Computed values

We ran PET-MAD (a learned potential) on a Σ27(552) grain boundary in Mo, second form, with O in hole 1 and found that its segregation energy per defect is -2.48 eV, its boundary energy is 1.01 J/m² and its excess volume is 0.373 Å. We ran PET-MAD (a learned potential) on a 2-fold supercell of the (11$\bar{2}$1) ruthenium grain boundary with oxygen occupying interstice 1 and found that its segregation energy per defect is -0.358 eV and its excess volume is 0.207 Å. We ran PET-MAD (a learned potential) on a Σ27(115) grain boundary in Cu, second form, with its tight atom taken out and found that its segregation energy per defect is -1.22 eV, its boundary energy is 0.772 J/m² and its excess volume is 0.182 Å. We ran PET-MAD (a learned potential) on a (10-15) grain boundary in Ru with C in hole 2 and S for its roomy atom and S for its tight atom and found that its segregation energy per defect is -1.08 eV and its excess volume is 1.05 Å. We ran PET-MAD (a learned potential) on the W Σ3(112) GB with interstitial P (site 1) and substitutional S (large-volume site) in a 2× supercell and found that its segregation energy per defect is -1.18 eV and its excess volume is 1.06 Å. When the Ru (10$\bar{1}$4) grain boundary with Cl at interstitial site 2 is calculated with PET-MAD (a learned potential), the segregation energy per defect is -2.02 eV, the boundary energy is 0.38 J/m² and the excess volume is 0.611 Å. When a Σ5(310) grain boundary in Cu, second form, with C in hole 1 is calculated with PET-MAD (a learned potential), the segregation energy per defect is -0.789 eV, the boundary energy is 0.657 J/m² and the excess volume is 0.393 Å. When a Σ11(113) grain boundary in Ir with Cl for its tight atom is calculated with r2SCAN meta-GGA, the segregation energy per defect is -1.93 eV, the boundary energy is -1.92 J/m², the excess volume is 1.50 Å and the specific resistance is 0.816 fΩ m². We ran PET-MAD (a learned potential) on the S-doped Cu Σ13(510) GB (substitutional, open site + tight site) and found that its segregation energy per defect is -0.749 eV and its excess volume is 1.21 Å. When a (11-22) grain boundary in Ru with C in hole 2 and C in hole 3 is calculated with PET-MAD (a learned potential), the segregation energy per defect is -0.831 eV, the boundary energy is -0.588 J/m² and the excess volume is 0.380 Å. When a Σ5(310) grain boundary in copper with oxygen atoms occupying interstices 1 and 2 is calculated with PET-MAD (a learned potential, grain ang: 16, relaxed ang: 12), the segregation energy per defect is -1.19 eV, the boundary energy is -0.943 J/m² and the excess volume is 1.11 Å. We ran PET-OMATPES (a learned potential) on the Co Σ17(410) GB (configuration 2) with S and B interstitials in positions 1 and 2 respectively and found that its segregation energy per defect is -1.54 eV, its boundary energy is -0.219 J/m² and its excess volume is 0.915 Å. When a (11-23) grain boundary in Ru, second form, with S in hole 1 is calculated with r2SCAN (relaxing), the segregation energy per defect is -2.98 eV, the excess volume is 0.588 Å and the specific resistance is 0.7461 fΩ m². When a Σ9(221) grain boundary in Mo with its roomy atom taken out is calculated with PET-MAD (a learned potential), the segregation energy per defect is -0.0949 eV, the boundary energy is 3.38 J/m² and the excess volume is 0.737 Å. When a Σ13(320) grain boundary in Mo with S in hole 1 and S for its tight atom is calculated with PET-MAD (a learned potential), the segregation energy per defect is -1.72 eV, the boundary energy is 0.15 J/m² and the excess volume is 0.730 Å. When a Σ13(134) grain boundary in Cu with S in hole 1 and O in hole 2 and O for its tight atom is calculated with PET-MAD (a learned potential), the segregation energy per defect is -1.01 eV, the boundary energy is -0.583 J/m² and the excess volume is 1.07 Å.